Simulation summary

Ga4InSb5 in Imm2; LDA; lowest zone-center optical phonon frequency (negative if imaginary): 40.37 cm-1
Ag3Ga in Pm-3m; r²SCAN; lowest zone-center optical phonon frequency (negative if imaginary): 84.41 cm-1
zinc-blende GaAs in F-43m, +1.2% uniaxial strain along [111]; Tersoff (force field); lowest zone-center optical phonon frequency (negative if imaginary): 345.9 cm-1
Al₂BP₃ in P3m1, trigonal, uniaxial [0001] strain of +3%; r²SCAN; lowest zone-center optical phonon frequency (negative if imaginary): 106.0 cm-1; κl,avg (300 K): 32.63 W/(m K); lattice thermal conductivity κ⊥ (normal to c) at 300 K: 31.10 W/(m K); c-axis lattice thermal conductivity at 300 K: 35.69 W/(m K); average lattice thermal conductivity of the isotopically pure crystal at 300 K: 32.77 W/(m K)
O₅PbSrZr in P-1, triclinic, using the CaZrPbO₅ cell parameters; PBEsol; lowest zone-center optical phonon frequency (negative if imaginary): -59.82 cm-1; mean clamped-ion dielectric constant: 5.431; directionally averaged long-wavelength refractive index: 2.330
Ca₂InO₆Sb in C2/m, monoclinic, under biaxial strain of +1.6% in the (100) plane; r²SCAN; lowest zone-center optical phonon frequency (negative if imaginary): 52.13 cm-1; mean clamped-ion dielectric constant: 3.911; directionally averaged long-wavelength refractive index: 1.978
Ga2Al5As2Sb5 in R3m, -1.2% uniaxial strain along [0001]; HSE06; lowest zone-center optical phonon frequency (negative if imaginary): 31.56 cm-1
I₅Na₄Tl in Immm, orthorhombic; PET-MAD-S 1.6 (machine-learned potential); lowest zone-center optical phonon frequency (negative if imaginary): 23.27 cm-1
As₂GaIn₅Sb₄ in C2, monoclinic, under biaxial strain of +3% in the (001) plane; PBEsol; lowest zone-center optical phonon frequency (negative if imaginary): 40.82 cm-1
Hg3SSe2 in P3m1, at 2 GPa; PET-OMat-S (machine-learned potential); lowest zone-center optical phonon frequency (negative if imaginary): 16.66 cm-1
LuAuOS in Cmme; r²SCAN; lowest zone-center optical phonon frequency (negative if imaginary): 18.84 cm-1
AgAsCa in I4/mmm, tetragonal, using the CaLiAs cell parameters; HSE06; lowest zone-center optical phonon frequency (negative if imaginary): 74.61 cm-1